Computed values

When Sn-doped Si (Fd-3m, 9.2×10²⁰ cm⁻³, 1.85 at.% substitutional Sn) (periodic array of neutral dopants, at the undoped r2SCAN lattice, no spin-orbit coupling) is calculated with HSE06 on r²SCAN geometries (remark: not checked against measurements), the doping-induced valence band edge shift (aligned at the host cores) is 0.066 eV, the spectral weight retained by the valence band edge is 95 %, the proportion of the VBM wavefunction residing on Sn is 7.0 %, the CBM shift upon doping, with host-core alignment is 0.001 eV, the spectral weight retained by the conduction band edge is 99 % and the tin character of the conduction band edge is 2.5 %.

When ZnO (P63mc) with Sn on 6.25% of the Zn sites (2.6×10²¹ cm⁻³) (periodic array of neutral dopants, at the undoped r2SCAN lattice, no spin-orbit coupling) is calculated with DFT-r2SCAN (remark: not checked against measurements), the doping-induced valence band edge shift (aligned at the host cores) is 0.067 eV, the spectral weight retained by the valence band edge is 75 % and the proportion of the VBM wavefunction residing on Sn is 0.0 %.

When As-doped 3C-SiC (F-43m, 4.5×10²⁰ cm⁻³, 0.926% of Si sites substituted) (periodic array of neutral dopants, at the undoped r2SCAN lattice, no spin-orbit coupling) is calculated with LAK on r²SCAN geometries (remark: not checked against measurements), the doping-induced valence band edge shift (aligned at the host cores) is -0.015 eV, the spectral weight retained by the valence band edge is 99 %, the proportion of the VBM wavefunction residing on As is 0.1 %, the CBM shift upon doping, with host-core alignment is -0.034 eV, the spectral weight retained by the conduction band edge is 100 % and the arsenic character of the conduction band edge is 1.4 %.

When Si3Ge (P-4m2) with Te on 4.17% of the Si sites (1.5×10²¹ cm⁻³) (ordered alloy, periodic array of neutral dopants, site beside 2 Si and 2 Ge, at the undoped r2SCAN lattice, site symmetry mm2, no spin-orbit coupling) is calculated with HSE06 on r²SCAN geometries (remark: not checked against measurements; another form is close in energy, and other methods may prefer it), the doping-induced valence band edge shift (aligned at the host cores) is -0.179 eV, the spectral weight retained by the valence band edge is 94 %, the proportion of the VBM wavefunction residing on Te is 5.5 %, the CBM shift upon doping, with host-core alignment is -0.189 eV, the spectral weight retained by the conduction band edge is 93 % and the tellurium character of the conduction band edge is 4.4 %.